DFT results

[r²SCAN+rVV10] AgCuCdSiS₄ (I-4), Au incorporated on the Cd sublattice, substitution level 1/4: energy of substitution = 1.97 eV
[LDA+SOC] TiS2 (I41/amd), In substituting for Ti, 1 in 8: energy of substitution = 3.81 eV
[PET-OMAD-S (machine-learned potential)] LaRh6Si4 (P-6m2), As substituting for Si (8-fold site), 1 in 12: energy of substitution = 0.65 eV
[BEEF-vdW] Ge8Si5C3 (Cm), As substituting for Si (site 1 of 5), 1 in 15 (remark: doubtful: it includes the strain energy of another functional's geometry): energy of substitution = 0.68 eV
[DFT-r2SCAN] RbScTe2 (R-3m), Sb substituting for Te, 1 in 14 (remark: doubtful: the k-mesh, or the interpolation on it, may be too coarse): energy of substitution = 2.12 eV
[DFT-r2SCAN] BaMgPdZn (R3m), Ca incorporated on the Mg sublattice, substitution level 1/8: energy of substitution = 0.47 eV
[DFT-PBEsol] La₂Pt₂Ge₃ (P2₁/m), Y incorporated on the La sublattice (9-fold site), substitution level 1/8: energy of substitution = 0.39 eV
[DFT-HSE06] Ni₃C (nickel carbide) (P6₃22), Pd incorporated on the Ni sublattice, substitution level 1/18 (remark: doubtful: it includes the strain energy of another functional's geometry): energy of substitution = 0.24 eV
[rVV10] ZrMo2O8 (C2/m), Hf substituting for Zr, 1 in 4 (remark: doubtful: the cells may differ in a second way, such as a distortion that only some of them made, so their differences needn't come from the stated change): energy of substitution = -0.02 eV
[DFT-HSE06] SrWO₄ (strontium tungstate) (C2/c), Sc incorporated on the Sr sublattice, substitution level 1/4 (remark: doubtful: it includes the strain energy of another functional's geometry): energy of substitution = 1.76 eV
[DFT-r2SCAN] orthorhombic perovskite zinc metagermanate, Fe incorporated on the Zn sublattice, substitution level 1/8: energy of substitution = 0.82 eV
[SevenNet-l3i5 (machine-learned potential)] 2Ha-tantalum diselenide, O incorporated on the Se sublattice, substitution level 1/16 (remark: doubtful: it includes the strain energy of another functional's geometry): energy of substitution = -2.19 eV
[DFT-r2SCAN] Sr₅CaZn₆ (C2/m), La incorporated on the Sr sublattice (site 3 of 3), substitution level 1/15: energy of substitution = -0.47 eV
[DFT-HSE06] SrTi₄O₈ (R-3m), Y incorporated on the Sr sublattice, substitution level 1/4: energy of substitution = -0.19 eV
[SG4] TaPd (P4/nmm), Ti incorporated on the Pd sublattice, substitution level 1/16: energy of substitution = 1.31 eV
[DFT-r2SCAN] Cr3Si-type trimolybdenum silicide, Ir incorporated on the Mo sublattice, substitution level 1/24: energy of substitution = 0.92 eV